Calculated properties

r²SCAN gives an O atom (bonded to 1 In and 3 Zn; 3.12 Å from the defect) at an O vacancy with one H 2.1 Å away (charge -1; as H on metal; the missing O was bonded to 2 In and 2 Zn; the metals nearest to the vacant site are Zn at 1.7 Å, In at 2.0 Å, Zn at 2.3 Å, In at 2.6 Å and Zn at 2.6 Å) in a-InZnO (In:Zn = 1:3) (remark: not checked against measurements; a learned potential made the glass; it may ionize in a larger cell; metals trap two of the electrons, and in HSE06 such forms are almost never as stable as charge +1; without the cell's charged background, about 0.2 eV higher per unit of positive charge; with the core hole its sign may differ) an O 1s binding energy shift without final-state effects, relative to the O average in the defect-free film of -0.40 eV and an initial-state O 1s core-level shift (CLS) from the same atom's binding energy in the pristine structure of 0.13 eV.
LDA predicts that orthorhombic Pca2_1 HfO<sub>2</sub>:La (6.25% of cation sites) with compensating vacancies on 1.56% and additional uncompensated vacancies on 3.12% of the O sites (zero external stress, single Hf<sub>30</sub>La<sub>2</sub>O<sub>61</sub> SQS cell, concerted ferroelectric switching via tetragonal geometry) (remark: not checked against measurements; an electronic state is unsure; the tetragonal structure is distorted) has a polarization reversal barrier of 85.5 meV per formula unit and an energy of the switched state referenced to the as-built state, dopants staying on the same sites of 59.9 meV per formula unit.
HSE predicts that a Co atom occupying a La lattice site in A-lanthanum oxide (charge -2, spin 1, about C1 symmetry, nucleus: Co with 3 O at 1.91 to 2.29 Å and 2 La at 3.08 to 3.10 Å, part of the defect and with the most spin) (remark: transition-metal guests' couplings missed their lab check; the orbital term is left out, and may be large) has a ⁵⁹Co isotropic hyperfine parameter a of -148 MHz and an axial part (A<sub>∥</sub> − A<sub>iso</sub>)/2 of the ⁵⁹Co hyperfine coupling of -33.9 MHz.
r2SCAN on r2SCAN+rVV10 geometries gives an O atom (in C4H10AlO3; bonded to 2 O) of the adsorbed product of the step O-AlEt2* + O3 → O-AlEt(CH2CH2-OOOH)* (earlier: AlEt3 monomer binds at O-H and loses Et as C2H6) on (101) face of alpha-cristobalite SiO<sub>2</sub> carrying 4.9 hydroxyls per square nanometre as single silanols (areal coverage of 0.61 per square nanometer) (remark: the product may have lower forms) a Bader charge on O in the ground state of -0.05 e.